Calculated properties

[HSE06-D3(BJ)//r2SCAN+rVV10] non-crystalline HfO2 with 6.7 surface OH groups per square nanometer, reaction SiH3Cl → SiH3* + Cl*, supercell area of 1.19 nm² (remark: not checked against measurements; one patch of a glass that a learned potential made; other bonds change too): final-state energy with products adsorbed, relative to reactants at infinite separation = -1.63 eV